DFT results

ZrO₂:Ce in the polar orthorhombic phase at 12.5% cation substitution, the dopants filling adjacent (100) cation planes in turn, fully relaxed Zr₂₈Ce₄O₆₄ supercell
functional: HSE06 hybrid DFT
remark: not checked against measurements
calculated bandgap (counting any defect levels): 3.98 eV

Mg-Ge co-doped h-BN-like GaN (25% Mg, 25% Ge of cation sites), constrained to be planar, stress-free, Ga₂₄Mg₁₂Ge₁₂N₄₈ SQS supercell, one configuration
functional: HSE06 on r2SCAN+rVV10 geometries
remark: this method missed its lab check
calculated bandgap (counting any defect levels): 1.95 eV

polar orthorhombic (space group No. 29) Hf₀.₅Zr₀.₅O₂ with Sr on 3.12% of cation sites, compensating V_O on 1.56% and uncompensated V_O on 3.12% of O sites, stress-free, Zr₁₆Hf₁₅SrO₆₁ SQS supercell, one configuration
functional: r2SCAN meta-GGA
remark: not checked against measurements
calculated bandgap (counting any defect levels): 1.30 eV

Ruddlesden-Popper-type Sr₅Ti₄O₁₃ with barium substituting for 4 of the strontium atoms in 2 formula units, energetically lowest arrangement found, zero-stress geometry, Fmm2 (No. 42)
functional: DD-PBE0 on r2SCAN+rVV10 geometries
remark: not checked against measurements
calculated bandgap: 3.30 eV

antipolar o-Hf₀.₅Zr₀.₅O₂ (Pbca) with Sn substituted at 6.25% of the cation sites, Hf₁₅Zr₁₅Sn₂O₆₄ SQS supercell, one configuration, matched to the polar phase's (001) plane at +2% biaxial strain, own lowest-energy orientation
functional: HSE06 on r2SCAN+rVV10 geometries
remark: not checked against measurements
calculated bandgap (counting any defect levels): 5.35 eV

PtSSe (S-Pt-Se from the bottom) on PtS₂ bilayer with the PtS₂ layer on AbC and the PtSSe layer on BcA sites, stacking listed bottom to top, anions in uppercase, layers strained to a common in-plane lattice constant
functional: r2SCAN+rVV10
remark: not checked against measurements
calculated bandgap: 1.19 eV

monoclinic (P21/c) Hf₀.₅Zr₀.₅O₂ with La on 12.5% of cation sites and F on 6.25% of anion sites, stress-free, Hf₁₄Zr₁₄La₄O₆₀F₄ SQS supercell, one configuration
functional: HSE06 hybrid DFT
remark: not checked against measurements
calculated bandgap (counting any defect levels): 5.67 eV

antipolar orthorhombic ZrO₂ (space group Pbca) doped with Al on 6.25% of cation sites and compensating vacancies on 1.56% of O sites, dopants filling successive adjacent cation planes stacked along the polar-phase b axis, fully relaxed Zr₃₀Al₂O₆₃ supercell
functional: DFT-LDA
remark: not checked against measurements
calculated bandgap (counting any defect levels): 3.60 eV

antipolar o-HfO₂ (Pbca) with 3.12% Be cation substitution compensated by 1.56% vacancies on the O sublattice, Hf₃₁BeO₆₃ SQS supercell, one configuration, matched to the polar phase's (001) plane at -2% biaxial strain, own lowest-energy orientation
functional: HSE06 on r2SCAN+rVV10 geometries
remark: not checked against measurements
calculated bandgap (counting any defect levels): 5.35 eV

Pca2₁ HfO₂ with Mg on 3.12% and Nb on 6.25% of the cation sites, stress-free, Hf₂₉Nb₂MgO₆₄ SQS supercell, one configuration
functional: HSE06 on r2SCAN+rVV10 geometries
remark: not checked against measurements
calculated bandgap (counting any defect levels): 4.60 eV

Pca2₁ HfO₂ with Al on 6.25% and W on 3.12% of the cation sites, zero external stress, single Hf₂₉Al₂WO₆₄ SQS cell, concerted ferroelectric switching by O migration across the cation layers via Pbcm
functional: HSE06 on r2SCAN+rVV10 geometries
calculated bandgap (at the transition state): 4.09 eV

bilayer of SnSSe (Se-Sn-S from the bottom) on SnSSe (S-Sn-Se from the bottom) in AbC AcB stacking, stacking listed bottom to top, anions in uppercase
functional: HSE06 on r2SCAN+rVV10 geometries
remark: not checked against measurements
calculated bandgap: 1.56 eV